Calculated properties

amorphous In-Ga-Zn oxide (In:Ga:Zn = 2:2:1), In atom (bonded to 5 O at 2.05 to 2.31 Å), defect-free, quenched sample 5 by r²SCAN (remark: such values missed their lab check, which had only other elements; a learned potential made the glass) -> quadrupole coupling C_Q of ¹¹⁵In -333 MHz, field-gradient asymmetry η 0.21
lone molybdenum adatom on a pseudomorphic Ti monolayer film on Ta(110) by GGA-PBEsol (remark: the added element's arrangement is assumed) -> distance to the nearest Ti atom (at its lowest site) 2.31 Å, height above the clean surface's outermost atom (at its lowest site) 1.20 Å, Bader charge (at its lowest site) -1.05 e, magnitude of its Hirshfeld spin moment (at its lowest site) 0.01 μB
amorphous Si3N4 with 4.3 NH2 and 4.3 NH per nm², reaction [C4H10O3Si]H* + RuO4 → [C4H10O3Si]ORuO2(OH)* at a full inhibitor layer of butyltrihydroxysilane (bound by Si(nBu)(OH)3 + NH2* → SiC4H11O3* + NH3; 3.4 per nm²), 1.16 nm² cell, gas at 10 Pa by transition-state theory on HSE06-D3(BJ)//r2SCAN+rVV10 (remark: not checked against measurements; its edge-sharing tetrahedra may be unusually reactive; its electronic state is in doubt; one patch of a glass that a learned potential made; the slab has a lower form; with estimated vibrations) -> Arrhenius activation energy of the reaction from the adsorbed state (250 °C) 0.69 eV, log10 of the rate constant of the reaction from the adsorbed state in s⁻¹ (250 °C) 5.4, log10 of the reverse rate constant in s⁻¹ (250 °C) -10.0, log10 of the reaction probability per collision (250 °C) -7.2
the Cu adatom on Al-terminated C2/m CuAl(110), ideal cut, lowest-energy termination, cell with β = 125° by RPBE (remark: the same calculation in r2SCAN missed its lab check on pure metals' adatoms; its lowest form is Cu on Al's site plus Al adatom; this ideal face wouldn't be stable in equilibrium) -> migration barrier (along [1-10]) 0.60 eV, activation energy of diffusion, formation plus migration (along [1-10], stoichiometric crystal at 300 °C) 0.84 eV, saddle-point energy relative to the unreconstructed defect (along [1-10]) 0.54 eV
rutile GeO2, Y substitutional on Ge, q = -1 by GGA-PBEsol (remark: rough, as an atom is too loosely held to be harmonic) -> stretching force constant between Y and O (the 2 nearest O) 10.0 eV/Å², stretching force constant between Y and O (the 3rd to 6th nearest O) 9.6 eV/Å²
the gas-phase dissociative ionization e⁻ + InCl2(NH2) → InCl2 + NH2⁺ + 2 e⁻ by ωB97M-V//ωB97X-D3(BJ) (remark: not checked against measurements) -> thermochemical threshold energy at 0 K 14.05 eV
isolated neutral Zr–Mo diatomic system, head-on impact, CM-frame energies, lowest electronic state obtained by scalar-relativistic MP2 (remark: not checked against measurements) -> distance of closest approach (at 100 eV) 1.116 Å, distance of closest approach (at 300 eV) 0.903 Å, distance of closest approach (at 1000 eV) 0.661 Å
dissociative electron capture by gaseous ReOF to give ReO⁻ and atomic fluorine by B2GP-PLYP-D3(BJ)//ωB97X-D3(BJ) (remark: not checked against measurements) -> thermochemical threshold energy at 0 K 4.41 eV
bare AlN(0001) with a (2×2) Al adatom reconstruction, reaction NH3(g) → NH2* + H* (dissociative adsorption; NH2 goes to the Al rest atom and H to the Al adatom) at an adatom and the nearest rest atom (bare Al and bare Al), 1.00 nm² supercell by RPBE//r2SCAN+rVV10 (remark: r2SCAN+rVV10 missed its lab check on barriers) -> activation barrier (from the adsorbed state) 0.92 eV, transition-state energy (relative to the separated reactants) -0.48 eV, reverse barrier 0.85 eV
ZnSnO3 in the amorphous state by r2SCAN+rVV10 (remark: a learned potential made the glass) -> density 6.42 g/cm³
c-BN, C substitutional on N, atoms exchanged with reservoirs of the pure elements by r2SCAN with HSE06 band edges (remark: not checked against measurements) -> formation energy with Fermi level in mid gap 3.21 eV, most stable charge with Fermi level in mid gap -1 e
α-cristobalite SiO2(101) with 4.9 single silanols per nm², band of the antisymmetric Zr-Cl stretch of Cl bonded to Zr (one mode per cell) at the reacting site after the step Hf-O-H* + ZrCl4 → Hf-O-ZrCl3* + HCl (earlier: HfCl4 binds at O-H and loses Cl as HCl, then H2O replaces the grafted group's Cl with OH, releasing HCl (three times)), 1.6 nm² cell by r2SCAN+rVV10 (remark: the product may have lower forms) -> mean length of the stretching bonds 2.352 Å, Cartesian force constant between the bond's two atoms (along the bond) 13.8 eV/Å²